First-principles data

According to PBE0-D3(BJ)//ωB97X-D3(BJ), the gas-phase ion-pair formation e⁻ + guan → (CH3)2CHNC(N(CH3)2)NC(CH3)2⁺ + H⁻ + e⁻ (parent molecule: the neutral radical of the N,N'-diisopropyl-2-dimethylamidoguanidinato ligand) (remark: not checked against measurements) has an Eth (thermochemical, 0 K) of 7.56 eV.
According to CCSD(T)//ωB97X-D3(BJ), the gas-phase dissociative ionization e⁻ + EtCp → C5H4 (SMILES [C]1C=CC=C1) + C2H5⁺ + 2 e⁻ (parent molecule: ethylcyclopentadienyl radical) (remark: not checked against measurements) has an Eth (thermochemical, 0 K) of 12.51 eV.
According to ωB97M-V//ωB97X-D3(BJ), the gas-phase ion-pair formation e⁻ + ZrF4(NMe3) → ZrF4⁻ + NMe3⁺ + e⁻ (remark: not checked against measurements) has an Eth (thermochemical, 0 K) of 8.34 eV.
At the B2GP-PLYP-D3(BJ)//ωB97X-D3(BJ) level, the gas-phase dissociative electron attachment e⁻ + MoCp(CO)(NO) → Mo(CO)(NO) + Cp⁻ (remark: not checked against measurements; the double hybrid and the other functionals disagree; a ground state's spin is unsure; spin-contaminated) shows an Eth (thermochemical, 0 K) of 3.79 eV.
At the ωB97M-V//ωB97X-D3(BJ) level, the gas-phase ion-pair formation e⁻ + RhCp(CO)(SMe2) → RhCp(SMe2)⁻ + CO⁺ + e⁻ (remark: not checked against measurements) shows an Eth (thermochemical, 0 K) of 15.74 eV.
According to B2GP-PLYP-D3(BJ)//ωB97X-D3(BJ), the gas-phase electron-impact dissociative ionization ZnCl2(PH3) + e⁻ → Cl⁺ + ZnCl(PH3) + 2e⁻ (remark: not checked against measurements) has an Eth (thermochemical, 0 K) of 17.39 eV.
At the B2GP-PLYP-D3(BJ)//ωB97X-D3(BJ) level, the gas-phase dissociative ionization e⁻ + GeMe(SiH3) → GeMe⁺ + SiH3 + 2 e⁻ (remark: not checked against measurements) shows an Eth (thermochemical, 0 K) of 9.35 eV.
At the r²SCAN-D4//ωB97X-D3(BJ) level, the gas-phase ion-pair formation e⁻ + BH2(OiPr) → BH(OiPr)⁺ + H⁻ + e⁻ (remark: not checked against measurements) shows an Eth (thermochemical, 0 K) of 9.68 eV.
At the ωB97M-V//ωB97X-D3(BJ) level, the gas-phase dissociative electron attachment e⁻ + ZnEt(CF3) → Zn(CF3) + C2H5⁻ (remark: not checked against measurements) shows an Eth (thermochemical, 0 K) of 3.16 eV.
According to PBE0-D3(BJ)//ωB97X-D3(BJ), the gas-phase dissociative electron attachment e⁻ + TaMeCl → TaCl⁻ + CH3 (remark: not checked against measurements; includes a large, rough spin-orbit shift; a ground state's spin is unsure) has an Eth (thermochemical, 0 K) of 1.98 eV.
At the r²SCAN-D4//ωB97X-D3(BJ) level, the gas-phase dissociative ionization e⁻ + MoH2Cl → MoH2 + Cl⁺ + 2 e⁻ (remark: not checked against measurements) shows an Eth (thermochemical, 0 K) of 17.04 eV.
At the PBE0-D3(BJ)//ωB97X-D3(BJ) level, the gas-phase dissociative ionization e⁻ + GeMe3(OSiMe3) → GeMe3⁺ + OSiMe3 + 2 e⁻ (remark: not checked against measurements) shows an Eth (thermochemical, 0 K) of 10.87 eV.
According to r²SCAN-D4//ωB97X-D3(BJ), the dissociation of an isolated TiCl2(NH2)2 molecule into TiCl(NH2)2 and Cl⁻ upon capture of a free electron (remark: not checked against measurements) has an Eth (thermochemical, 0 K) of 0.92 eV.
At the PBE0-D3(BJ)//ωB97X-D3(BJ) level, the gas-phase dissociative electron attachment e⁻ + AsMe2Ph → AsMePh⁻ + CH3 (remark: not checked against measurements) shows an Eth (thermochemical, 0 K) of 1.42 eV.
According to CCSD(T)//ωB97X-D3(BJ), the gas-phase dissociative electron attachment e⁻ + Ir(MeCp) → Ir + MeCp⁻ (remark: not checked against measurements; includes a large, rough spin-orbit shift) has an Eth (thermochemical, 0 K) of 1.35 eV.
According to B2GP-PLYP-D3(BJ)//ωB97X-D3(BJ), the gas-phase ion-pair formation e⁻ + WOI → WO⁺ + I⁻ + e⁻ (remark: not checked against measurements) has an Eth (thermochemical, 0 K) of 8.15 eV.
According to CCSD(T)//ωB97X-D3(BJ), the gas-phase dissociative electron attachment e⁻ + IrF2Cl → IrF2 + Cl⁻ (remark: not checked against measurements) has an Eth (thermochemical, 0 K) of -1.03 eV.
According to CCSD(T)//ωB97X-D3(BJ), the gas-phase dissociative ionization e⁻ + AlH3(NCMe) → AlH3 + MeCN⁺ + 2 e⁻ (NCMe: acetonitrile) (remark: not checked against measurements) has an Eth (thermochemical, 0 K) of 13.00 eV.
At the ωB97M-V//ωB97X-D3(BJ) level, the gas-phase dissociative ionization e⁻ + C3F6 → CF3CCF2 + F⁺ + 2 e⁻ (parent molecule: hexafluoropropene) shows an Eth (thermochemical, 0 K) of 22.60 eV.
According to r²SCAN-D4//ωB97X-D3(BJ), the gas-phase ion-pair formation e⁻ + Ru(allyl)Br(CO)3 → Ru(allyl)(CO)3⁺ + Br⁻ + e⁻ (remark: not checked against measurements) has an Eth (thermochemical, 0 K) of 6.54 eV.
At the ωB97M-V//ωB97X-D3(BJ) level, the gas-phase ion-pair formation e⁻ + OiPr → Me2CO⁺ + H⁻ + e⁻ (parent molecule: isopropoxyl radical) (remark: not checked against measurements) shows an Eth (thermochemical, 0 K) of 9.24 eV.
According to r²SCAN-D4//ωB97X-D3(BJ), the gas-phase dissociative electron attachment e⁻ + NbOF2 → NbOF + F⁻ (remark: not checked against measurements) has an Eth (thermochemical, 0 K) of 3.11 eV.
According to ωB97M-V//ωB97X-D3(BJ), the gas-phase dissociative ionization e⁻ + SnH3(OMe) → SnH3⁺ + OCH3 + 2 e⁻ (remark: not checked against measurements) has an Eth (thermochemical, 0 K) of 10.78 eV.
At the ωB97M-V//ωB97X-D3(BJ) level, the gas-phase dissociative electron attachment e⁻ + (SiMeCl2)2 → CH3SiCl2SiCl2 + CH3⁻ (parent molecule: 1,1,2,2-tetrachloro-1,2-dimethyldisilane) (remark: not checked against measurements) shows an Eth (thermochemical, 0 K) of 3.82 eV.
According to PBE0-D3(BJ)//ωB97X-D3(BJ), dissociative electron capture by gaseous RuF2(NH2) to form the RuF2⁻ anion and neutral NH2 (remark: not checked against measurements; a ground state's spin is unsure) has an Eth (thermochemical, 0 K) of 0.25 eV.
According to ωB97M-V//ωB97X-D3(BJ), dissociative electron attachment to gas-phase IrHF yielding IrH⁻ + F (remark: not checked against measurements; unsure, as CCSD(T) disagrees; a ground state's spin is unsure) has an Eth (thermochemical, 0 K) of 2.86 eV.
At the ωB97M-V//ωB97X-D3(BJ) level, the gas-phase dissociative electron attachment e⁻ + ZrCl3(dmp) → ZrCl2(dmp)⁻ + Cl (dmp: 3-dimethylaminopropyl) (remark: not checked against measurements) shows an Eth (thermochemical, 0 K) of 4.45 eV.
At the B2GP-PLYP-D3(BJ)//ωB97X-D3(BJ) level, the gas-phase ion-pair formation e⁻ + Si(CH2Ph)Cl3 → Si(CH2Ph)Cl2⁺ (rearranged) + Cl⁻ + e⁻ (remark: not checked against measurements) shows an Eth (thermochemical, 0 K) of 7.97 eV.
At the B2GP-PLYP-D3(BJ)//ωB97X-D3(BJ) level, the gas-phase dissociative ionization e⁻ + PH(NHMe)2 → P(NHMe)2⁺ + H + 2 e⁻ (remark: not checked against measurements) shows an Eth (thermochemical, 0 K) of 8.69 eV.
According to B2GP-PLYP-D3(BJ)//ωB97X-D3(BJ), the gas-phase ion-pair formation e⁻ + NEt → CH3CHN⁺ (rearranged) + H⁻ + e⁻ (parent molecule: ethylnitrene) (remark: not checked against measurements) has an Eth (thermochemical, 0 K) of 7.11 eV.
According to B2GP-PLYP-D3(BJ)//ωB97X-D3(BJ), the gas-phase dissociative ionization e⁻ + Al(EtCp)Me → Al(EtCp)⁺ + CH3 + 2 e⁻ (remark: not checked against measurements) has an Eth (thermochemical, 0 K) of 8.38 eV.
At the ωB97M-V//ωB97X-D3(BJ) level, dissociative electron capture by gaseous GeH3(OH) to form the GeH3⁻ anion and neutral OH (remark: not checked against measurements) shows an Eth (thermochemical, 0 K) of 2.56 eV.